First-principles data

With DFT-PBEsol, we obtain for rock-salt CdTe (space group No. 225) a density of 7.435 g/cm³, a mean distance to the nearest neighbour of 2.993 Å, a lattice constant a of 5.985 Å and a mean distance from the Cd site to its 6 nearest neighbours of 2.993 Å. Measurements on CdTe (F-43m) find a density of 5.86 g/cm³ (300 K).
With DFT-PBEsol, we obtain for Al2AsGa2N3 (space group No. 6) (-2% uniaxial strain along [100]) a longest distance from Al to its first shell of neighbours of 2.022 Å and a mean transverse strain of 0.472 %.